{"compound": "hydroxylated (1-102)-oriented α-Al2O3 slab with 4.1 singly coordinated and 4.1 bridging OH groups per nm²", "system": "surface O atom (bonded to 2 H and Al; donating 2 H bonds to O; level with the adsorbate-free surface's top heavy atom) beside reacted H2S (split into SH (on Al) and H (on O)), at a coverage of 0.82/nm²", "method": "r2SCAN ΔSCF on r2SCAN+rVV10 geometries", "remark": "its lab check passed, but had no case like this; other products may be lower", "core-level O 1s binding energy (from the vacuum level of the adsorbate-free surface, calibrated to one measured line) [eV]": 538.04, "core-level O 1s binding-energy shift (relative to the substrate's own line) [eV]": 2.22, "initial-state part of the O 1s shift (relative to the substrate's own line) [eV]": 1.26, "final-state (screening) part of the O 1s shift (relative to the substrate's own line) [eV]": 0.96}
{"compound": "amorphous HfO2 with 6.7 OH per nm²", "system": "surface O atom (bonded to H and Hf, and to Al of the adsorbate; level with the adsorbate-free surface's top heavy atom; one of 2 alike) beside intact adsorbed AlMeCl2, coverage 0.84 per nm²", "method": "PBEsol ΔSCF on r2SCAN+rVV10 geometries", "remark": "its lab check passed, but had no case like this; one small patch, and a learned potential made the glass; partly dissociated, with a bond stretched by over 18%", "core-level O 1s binding energy (from the vacuum level of the adsorbate-free surface, calibrated to one measured line) [eV]": 536.97, "core-level O 1s binding-energy shift (relative to the substrate's own line) [eV]": 2.46}
{"compound": "pristine β-Ga2O3(010)", "system": "surface O atom (bonded to 3 Ga, and to Al of the adsorbate; 0.1 Å above the adsorbate-free surface's top heavy atom) beside reacted AlMe2(OiPr) (split into C4H10AlO (on Ga and O) and CH3 (on Ga)), at a coverage of 0.73/nm²", "method": "PBEsol ΔSCF on r2SCAN+rVV10 geometries", "remark": "its lab check passed, but had no case like this; the surface is metastable, as it has a lower form; other products may be lower", "core-level O 1s binding energy (from the vacuum level of the adsorbate-free surface, calibrated to one measured line) [eV]": 536.53, "core-level O 1s binding-energy shift (relative to the substrate's own line) [eV]": 0.10}
{"compound": "hydroxylated anatase TiO2(001) surface (4.7 terminal OH/nm²)", "system": "surface O atom (bonded to H and 2 Ti; 1.3 Å below the adsorbate-free surface's top heavy atom) beside intact adsorbed Si(nPr)Cl3, at a coverage of 0.78/nm²", "method": "r2SCAN ΔSCF on r2SCAN+rVV10 geometries", "remark": "its lab check passed, but had no case like this; the real surface's full reconstruction is left out", "core-level O 1s binding energy (from the vacuum level of the adsorbate-free surface, calibrated to one measured line) [eV]": 536.93, "core-level O 1s binding-energy shift (relative to the substrate's own line) [eV]": 1.28, "initial-state part of the O 1s shift (relative to the substrate's own line) [eV]": 0.26, "final-state (screening) part of the O 1s shift (relative to the substrate's own line) [eV]": 1.02}
{"compound": "α-cristobalite SiO2(101) with 4.9 single silanols per nm²", "system": "surface O atom (bonded to Si, and to Al of the adsorbate; 0.4 Å below the adsorbate-free surface's top heavy atom) beside the adsorbed product of the step O-AlH2(NMe3)* + O3 → O-AlH(NMe3)(OOOH)* (earlier: AlH3(NMe3) binds at O-H and loses H as H2), coverage 0.61 per nm²", "method": "HSE06 ΔSCF on r2SCAN+rVV10 geometries", "remark": "its lab check passed, but had no case like this; the product may have lower forms", "core-level O 1s binding energy (from the vacuum level of the adsorbate-free surface, calibrated to one measured line) [eV]": 537.07, "core-level O 1s binding-energy shift (relative to the substrate's own line) [eV]": -0.88}
{"compound": "pristine CoSi2(111) terminated by a complete Si–Co–Si triple layer", "system": "O atom (bonded to C, and to Si of the surface) of intact adsorbed Co2(CO)8, at a coverage of 0.91/nm²", "method": "RPBE ΔSCF on r2SCAN+rVV10 geometries", "remark": "its lab check passed, but had no case like this; at best metastable, as a reacted form is lower", "core-level O 1s binding energy (from the Fermi level, calibrated to one measured line) [eV]": 531.68}
{"compound": "4H-SiC(000-1), with one H on each top C atom", "system": "O atom (in HO2; bonded to H and O) of reacted O2 (turned into HO2 (with H from the slab, on C)), coverage 1.02 per nm²", "method": "HSE06 ΔSCF on r2SCAN+rVV10 geometries", "remark": "other products may be lower; less sure, as electrons probably drifted into a level that the hole pulls down", "core-level O 1s binding energy (from the vacuum level of the adsorbate-free surface, calibrated to one measured line) [eV]": 536.27}
{"compound": "Ir(111), with a quarter layer of O in fcc hollows (2×2)", "system": "surface O atom (bonded to 3 Ir, and to Al of the adsorbate; 0.1 Å above the adsorbate-free surface's top heavy atom) beside intact adsorbed AlMeCl2, coverage 0.98 per nm²", "method": "RPBE ΔSCF on r2SCAN+rVV10 geometries", "remark": "its lab check passed, but had no case like this; at best metastable, as a reacted form is lower", "core-level O 1s binding energy (from the Fermi level, calibrated to one measured line) [eV]": 530.57}
{"compound": "hydroxylated monoclinic ZrO2(-111), with 4.5 bridging OH per nm²", "system": "surface O atom (bonded to 2 Zr; 0.4 Å below the adsorbate-free surface's top heavy atom) beside the adsorbed product of the step O-H* + (O)2Zr(C5H5)(NMe2)* → (O)3Zr(C5H5)* + HNMe2 (earlier: ZrCp(NMe2)3 binds at O-H and loses NMe2 as HNMe2, then the grafted group loses NMe2 as HNMe2 to another O-H), coverage 0.75 per nm²", "method": "HSE06 ΔSCF on r2SCAN+rVV10 geometries", "remark": "its lab check passed, but had no case like this; the product may have lower forms", "core-level O 1s binding energy (from the vacuum level of the adsorbate-free surface, calibrated to one measured line) [eV]": 533.60, "core-level O 1s binding-energy shift (relative to the substrate's own line) [eV]": -1.03}
{"compound": "Ge(100)-p(2×2) (clean, buckled dimers)", "system": "O atom (bonded to C; O-C 1.14 Å; one of 5 alike) of intact adsorbed dicobalt hexacarbonyl tert-butylacetylene, at a coverage of 0.78/nm²", "method": "HSE06 ΔSCF on r2SCAN+rVV10 geometries", "remark": "its lab check passed, but had no case like this; partly dissociated, with a bond stretched by over 18%; less sure, as electrons probably drifted into a level that the hole pulls down", "core-level O 1s binding energy (from the vacuum level of the adsorbate-free surface, calibrated to one measured line) [eV]": 538.37}
{"compound": "fluorinated bixbyite In2O3(111) slab with 3.4 bridge-site F atoms per nm² of surface", "system": "surface O atom (bonded to H and 3 In; donating an H bond to O; 0.9 Å below the adsorbate-free surface's top heavy atom) beside reacted acetylacetone (enol) (split into C5H7O2 (on In) and H (on O)), at a coverage of 0.56/nm²", "method": "r2SCAN ΔSCF on r2SCAN+rVV10 geometries", "remark": "its lab check passed, but had no case like this; other products may be lower", "core-level O 1s binding energy (from the vacuum level of the adsorbate-free surface, calibrated to one measured line) [eV]": 537.53, "core-level O 1s binding-energy shift (relative to the substrate's own line) [eV]": 2.14, "initial-state part of the O 1s shift (relative to the substrate's own line) [eV]": 1.26, "final-state (screening) part of the O 1s shift (relative to the substrate's own line) [eV]": 0.88}
{"compound": "hydroxylated rutile SnO2(110) with 4.7 terminal and 4.7 bridging OH per nm²", "system": "surface O atom (bonded to 2 Sn, and to Sn of the adsorbate; 0.6 Å below the adsorbate-free surface's top heavy atom) beside the adsorbed product of the step (O)2Sn(NMe2)2* + H2O → (O)2Sn(NMe2)(OH)* + HNMe2 (earlier: Sn(NMe2)4 binds at O-H and loses NMe2 as HNMe2, then the grafted group loses NMe2 as HNMe2 to another O-H), at a coverage of 0.78/nm²", "method": "HSE06 ΔSCF on r2SCAN+rVV10 geometries", "remark": "its lab check passed, but had no case like this; one NMe2 had taken a further hydrogen beforehand, which the equation doesn't show; the product may have lower forms", "core-level O 1s binding energy (from the vacuum level of the adsorbate-free surface, calibrated to one measured line) [eV]": 536.20, "core-level O 1s binding-energy shift (relative to the substrate's own line) [eV]": 0.17}
{"compound": "hydroxylated wurtzite ZnO(0001) surface with 5.6 OH per nm² in bridge sites", "system": "O atom (in C2H3O2; bonded to C, and to Zn of the surface; one of 2 alike) of the adsorbed product of the step OH* + AcOH → OAc* + H2O, at a coverage of 0.92/nm²", "method": "PBEsol ΔSCF on r2SCAN+rVV10 geometries", "remark": "the slab has an unscreened polarization field; the slab's own field lowers the top's lines by roughly 0.2 eV against the substrate's; the product may have lower forms", "core-level O 1s binding energy (from the vacuum level of the adsorbate-free surface, calibrated to one measured line) [eV]": 535.13, "core-level O 1s binding-energy shift (relative to the substrate's own line) [eV]": 1.61}
{"compound": "pristine β-Si3N4(0001)", "system": "O atom (in C5MoO5; bonded to C, and to Si of the surface; O-C 1.27 Å, O-surface Si 1.84 Å) of reacted Mo(CO)6 (split into C5MoO5 (on N and Si) and CO (on N and Si)), at a coverage of 0.67/nm²", "method": "r2SCAN ΔSCF on r2SCAN+rVV10 geometries", "remark": "its lab check passed, but had no case like this; the surface is metastable, as it has a lower form; other products may be lower", "core-level O 1s binding energy (from the vacuum level of the adsorbate-free surface, calibrated to one measured line) [eV]": 538.34}
{"compound": "pristine aluminum (111) substrate", "system": "O atom (in CO; bonded to C; O-C 1.21 Å) of the adsorbed product of the step Co(C5H5)(CO)* → Co(C5H5)* + CO* (earlier: CoCp(CO)2 dissociates at its bond to CO), at a coverage of 0.91/nm²", "method": "r2SCAN ΔSCF on r2SCAN+rVV10 geometries", "remark": "its lab check passed, but had no case like this; the product may have lower forms", "core-level O 1s binding energy (from the Fermi level, calibrated to one measured line) [eV]": 530.17}
{"compound": "pristine copper (111) substrate", "system": "O atom (bonded to C and Al, and to Cu of the surface) of intact adsorbed AlMe2(OiPr), at a coverage of 0.67/nm²", "method": "RPBE ΔSCF on r2SCAN+rVV10 geometries", "remark": "its lab check passed, but had no case like this", "core-level O 1s binding energy (from the Fermi level, calibrated to one measured line) [eV]": 530.86}
{"compound": "bare Cu2O(111)", "system": "O atom (bonded to H and C, and to Cu of the surface; donating an H bond to O) of intact adsorbed iPrOH, coverage 0.81 per nm²", "method": "r2SCAN ΔSCF on r2SCAN+rVV10 geometries", "remark": "its lab check passed, but had no case like this; another termination may be more stable; the surface is metastable, as it has a lower form; includes a rearrangement of the slab", "core-level O 1s binding energy (from the vacuum level of the adsorbate-free surface, calibrated to one measured line) [eV]": 538.58, "core-level O 1s binding-energy shift (relative to the substrate's own line) [eV]": 2.85, "initial-state part of the O 1s shift (relative to the substrate's own line) [eV]": 1.05, "final-state (screening) part of the O 1s shift (relative to the substrate's own line) [eV]": 1.80}
{"compound": "silicon (111) surface with one OH bonded to every outermost atom", "system": "surface O atom (bonded to H and Si, and to Hf of the adsorbate; level with the adsorbate-free surface's top heavy atom; one of 2 alike) beside intact adsorbed HfCl4, at a coverage of 0.87/nm²", "method": "r2SCAN ΔSCF on r2SCAN+rVV10 geometries", "remark": "its lab check passed, but had no case like this; an idealized termination", "core-level O 1s binding energy (from the vacuum level of the adsorbate-free surface, calibrated to one measured line) [eV]": 537.15}
{"compound": "bare Mo(110)", "system": "O atom (bonded to C and Si) of intact adsorbed SiPh(OMe)3, coverage 0.65 per nm²", "method": "RPBE ΔSCF on r2SCAN+rVV10 geometries", "remark": "its lab check passed, but had no case like this; the hole is probably overscreened in this small cell; a charge-transfer final state, so the main line may lie higher", "core-level O 1s binding energy (from the Fermi level, calibrated to one measured line) [eV]": 533.11}
{"compound": "NH2-terminated GaN(0001) with NH3 replacing NH2 on one in four of the top Ga atoms", "system": "O atom (in CHO2, which has no bond to the surface; bonded to C; accepting 2 H bonds from N; one of 2 alike) of reacted HCOOH (split into CHO2 (with no bond to the surface) and H (on N)), at a coverage of 0.95/nm²", "method": "PBEsol ΔSCF on r2SCAN+rVV10 geometries", "remark": "its lab check passed, but had no case like this; the slab has an unscreened polarization field; the slab's own field lowers the top's lines by roughly 0.2 eV against the substrate's; other products may be lower", "core-level O 1s binding energy (from the vacuum level of the adsorbate-free surface, calibrated to one measured line) [eV]": 534.93}
{"compound": "OH-terminated AlN(0001) with H2O replacing OH on one in four of the top Al atoms", "system": "surface O atom (bonded to 2 H and Al; donating 2 H bonds to O; level with the adsorbate-free surface's top heavy atom; O-Al 1.82 Å) beside reacted acetic acid (split into C2H3O2 (on Al) and H (on O)), at a coverage of 1.00/nm²", "method": "PBEsol ΔSCF on r2SCAN+rVV10 geometries", "remark": "its lab check passed, but had no case like this; the slab has an unscreened polarization field; the surface is metastable, as it has a lower form; the slab's own field lowers the top's lines by roughly 0.55 eV against the substrate's; other products may be lower", "core-level O 1s binding energy (from the vacuum level of the adsorbate-free surface, calibrated to one measured line) [eV]": 537.74}